{"compound": "Br5GaLi4", "space_group": "P3m1", "method": "r2SCAN+rVV10", "DOS effective mass md* of the conduction band [m₀]": 2.3, "conduction band effective density of states Nc at 300 K [per cm³]": 8.5e+19, "energy difference between the first and second conduction bands [eV]": 0.59, "hole effective mass mh* [m₀]": 7.4, "mh* (DOS) [m₀]": 5.7, "effective density of states at the valence band edge at 300 K [per cm³]": 3.4e+20}
{"compound": "RbTcO2F4", "space_group": "P-421m", "method": "r2SCAN+rVV10", "hole effective mass mh* in the (001) plane [m₀]": 26}
{"compound": "Hf3MoV8", "space_group": "P3m1", "method": "r²SCAN", "density of electronic states at εF [per eV per atom]": 1.54}
{"compound": "half-Heusler GaLiSi", "method": "r²SCAN", "energy separation ΔE to the next valence band [eV]": 0.00}
{"compound": "Mg2CoH4", "space_group": "Cmcm", "method": "r²SCAN", "DOS effective mass md* of the conduction band [m₀]": 0.97, "conduction band effective density of states Nc at 300 K [per cm³]": 2.4e+19, "energy difference from the first conduction band to the next with the same spin [eV]": 0.68, "hole effective mass mh* [m₀]": 2.0, "mh* (DOS) [m₀]": 3.3, "effective density of states at the valence band edge at 300 K [per cm³]": 1.5e+20}
{"compound": "BaLa2Rh", "space_group": "R-3m", "method": "r²SCAN", "EFG Vzz (Ba) [×10²¹ V/m²]": -4.01, "η of the EFG at Ba": 0.00, "Ba quadrupolar coupling magnitude [MHz]": 22.9, "max. NQR freq. (Ba) [MHz]": 11.4, "EFG Vzz (La) [×10²¹ V/m²]": 3.16, "η of the EFG at La": 0.00}
{"compound": "wadeite-type K2O9Si3Ti", "method": "r²SCAN", "pressure derivative of the band gap [meV/GPa]": 48.5, "calculated volume deformation potential of the band gap aV [eV]": -3.76, "calculated change in the smallest direct energy gap per unit volumetric strain [eV]": -3.93, "inverse volume compressibility [GPa]": 77.6}
{"compound": "CsGdSeTe", "space_group": "P63mc", "method": "r2SCAN+rVV10", "EFG Vzz (Cs) [×10²¹ V/m²]": -12.7, "η of the EFG at Cs": 0.00, "Cs quadrupolar coupling magnitude [MHz]": 1.05, "max. NQR freq. (Cs) [MHz]": 0.226, "EFG Vzz (Gd) [×10²¹ V/m²]": 2.76, "η of the EFG at Gd": 0.07}
{"compound": "F5O7V6", "space_group": "P1", "method": "r2SCAN+U", "ΔHf [eV per atom]": -2.75}
{"compound": "InTh", "space_group": "Pbcm", "method": "r²SCAN", "ρλ figure of merit along the worst transport axis [×10⁻¹⁶ Ω m²]": 72.6}
{"compound": "B2BaO6Si", "space_group": "R-3", "method": "r2SCAN with spin–orbit coupling", "VB spin splitting [meV]": 0.00, "valence-band spin-splitting constant [eV Å]": 0.00, "SOC-induced conduction-band spin splitting [meV]": 0.00, "coefficient α of the linear-in-k spin splitting in the conduction band [eV Å]": 0.00}
{"compound": "AlGa2Pd4Sr", "space_group": "R-3m", "method": "r²SCAN", "imaginary part of the interband dielectric function at 0.5 eV": 60, "imaginary part of the interband dielectric function at 0.75 eV": 27, "imaginary part of the interband dielectric function at 1 eV": 17, "imaginary part of the interband dielectric function at 1.25 eV": 17, "imaginary part of the interband dielectric function at 1.5 eV": 13, "imaginary part of the interband dielectric function at 2 eV": 8.7}